DFT results

With r²SCAN, we obtain for Zr₃W₃Ir₂ in Pmm2, no. 25 a density of states within about 0.2 eV of the Fermi level of 0.637 states/eV per atom.
With HSE, we obtain for LuZrFeGe₂ in C2/m, no. 12 a density of states within about 0.2 eV of the Fermi level of 0.422 states/eV per atom.
With vdW-DF, we obtain for SrRhHgGa₂ in P4/mmm, no. 123 a density of states within about 0.2 eV of the Fermi level of 0.567 states/eV per atom.
Calculations on Ta₂Re₄Mo in C2/m, no. 12 with vdW-DF2 yield a density of states within about 0.2 eV of the Fermi level of 0.800 states/eV per atom.
Calculations on VReFe₄ in F4̄3m, no. 216 with GGA-PBEsol yield a density of states within about 0.2 eV of the Fermi level of 1.339 states/eV per atom, a spin polarisation near the Fermi level of 22.51 %, a largest spin moment on one atom of 0.991 μB, a magnetocrystalline anisotropy (positive for an easy axis) of 0.000 meV/atom, a magnetocrystalline anisotropy per volume (positive for an easy axis) of 0.000 MJ/m³ and an orbital moment of the most magnetic element of 0.032 μB.
With rVV10, we obtain for HfZrTaSe₆ in Cm, no. 8 a density of states within about 0.2 eV of the Fermi level of 0.359 states/eV per atom, a shear modulus (Hill average) of 24.48 GPa, a Young's modulus (Hill average) of 60.51 GPa and a Poisson's ratio (Hill average) of 0.236.
Calculations on A15 tungsten with mBEEF yield a density of states within about 0.2 eV of the Fermi level of 0.294 states/eV per atom.
With HISS, we obtain for Ca₆Al₂O in Fm3̄m, no. 225 (on the lattice of Ca6In2O) a density of states within about 0.2 eV of the Fermi level of 0.861 states/eV per atom.
Calculations on CaYCu₂Ga in Imm2, no. 44 with r²SCAN yield a density of states within about 0.2 eV of the Fermi level of 0.433 states/eV per atom, a shear modulus (Hill average) of 32.88 GPa, a Young's modulus (Hill average) of 85.45 GPa, a Poisson's ratio (Hill average) of 0.299, a longitudinal speed of sound in a polycrystal of 4.583 km/s and a transverse speed of sound in a polycrystal of 2.453 km/s.
With AM05, we obtain for Pb₂RuTaO₆ in P4/mmm, no. 123 (+1% biaxial strain in the (110) plane) a density of states within about 0.2 eV of the Fermi level of 0.358 states/eV per atom, a spin polarisation near the Fermi level of -23.54 % and a largest spin moment on one atom of 0.558 μB.
With LDA, we obtain for Hf₂ZrSe₄Te₂ in Cm, no. 8 (at 4 GPa) a density of states within about 0.2 eV of the Fermi level of 0.223 states/eV per atom.
Calculations on Ru₃Mo₃Ni₂ in P4mm, no. 99 (on the lattice of W3Mo3Ni2) with r²SCAN yield a density of states within about 0.2 eV of the Fermi level of 0.721 states/eV per atom, a shear modulus (Hill average) of 103.8 GPa, a Young's modulus (Hill average) of 264.4 GPa, an elastic constant C11 of 288.6 GPa, an elastic constant C12 of 142.6 GPa and an elastic constant C13 of 147.5 GPa.